Zr5Zn4Ga(110) surface [P4/mmm], 6.5-Å-thick slab; HSE; density of states within about 0.2 eV of the Fermi level 0.797 states/eV per atom
LiMgFeO3 [C2], cobalt-on-iron substitution, substituted fraction x = 1/8; GGA-PBEsol; net spin moment of the cell 1.038 μB; largest spin moment on one atom 3.742 μB
MgPbSnS3(11-20) surface [P3m1], 5.9-Å-thick slab; GGA-PBEsol; ionization energy 4.39 eV
V2Ti2O7 [C2/m]; PBEsol+DMFT; largest lasting moment of a d shell in the paramagnet 1.945 μB; largest instantaneous moment of a d shell 2.151 μB
Hf3Zr3PdSb2 [P31m], neutral hafnium on the zirconium site, pure-element reservoirs, 27-atom supercell; PET-MAD-S 1.6 (machine-learned potential); formation energy 0.36 eV
La2Zn7Ga [P-4m2]; rev-vdW-DF2; density of states within about 0.4 eV of the Fermi level 0.574 states/eV per atom
MnFeAu4Ag12 [P-1]; GGA-PBEsol; volume 16.4 Å³ per atom
SrCa3Hf4O12 [Pm], phosphorus-on-oxygen substitution (site 4 of 8), substituted fraction x = 1/24; r²SCAN; net spin moment of the cell 1 μB; largest spin moment on one atom 0.483 μB
ScAuGa [P-6m2]; GGA-PBEsol; density of states within about 0.4 eV of the Fermi level 0.524 states/eV per atom
KNaGe2As2, (11-20) film, about 8 Å thick, with In for the outermost Na; HSE12s; ionization energy 3.53 eV
Bi4Sb2SeTe8 [Cm], two-dimensional (2D) nanosheet, 2L; LDA (remark: doubtful); ionization energy 5.18 eV
Ca3Y [P4/nmm], (110) surface, 8.0 Å film; r²SCAN; work function 2.76 eV
Hf2SnSe4Te2 [P3m1], bismuth-on-hafnium substitution (next to 6 Se), substituted fraction x = 1/8; optPBE-vdW; density of states within about 0.4 eV of the Fermi level 0.313 states/eV per atom
MnFeGe [Pmmn]; HSE (remark: doubtful: it includes the strain energy of another functional's geometry); formation energy -0.05 eV per atom
Hf2V2S4TeSe3, two-dimensional (2D) nanosheet; r²SCAN (remark: doubtful); work function 5.66 eV
RhF3 [Fd-3m], oxygen-on-fluorine substitution, 8.33% O doping; GGA-PBEsol; net spin moment of the cell 1 μB; largest spin moment on one atom 0.363 μB
Hg2Zn8S2Te3Se5 [C2]; GGA-PBEsol; hole mass (harmonic mean over directions) 0.167 m_e; median energy of the optical transitions 4.362 eV; energy of mixing from HgZn4SSe4 and HgZn4STe4 in the I-4m2 structure 11.55 meV/atom
ScZrBi, (001) surface slab, about 8 Å thick, orientation given in the ordered crystal's axes, with hafnium in place of the outermost scandium; GGA-PBEsol; mean distance to the nearest neighbour 3.004 Å; height between the outermost atoms 5.167 Å; distance from a replaced site to the nearest atom of the rest of the film 3.013 Å
Y3Pd3Ag2 [P63/mcm]; BEEF-vdW; density of states within about 0.4 eV of the Fermi level 0.630 states/eV per atom
Zr2In(11-20) surface [P63/mmc], 10.0-Å-thick slab; vdW-DF3-opt1; work function 4.32 eV
MoBiO4(010) surface [Pnc2], 8.1-Å-thick slab; r²SCAN; surface energy 0.26 J/m²
TiAuAl [P-6m2]; GGA-PBEsol; calculated band gap 0.00 eV
Ca6ZrSe8 [Fm-3m]; r²SCAN; lattice constant a 11.78 Å
Ti2NbCN2(100) surface [I4mm], 7.6-Å-thick slab; r²SCAN; density of states within about 0.2 eV of the Fermi level 0.395 states/eV per atom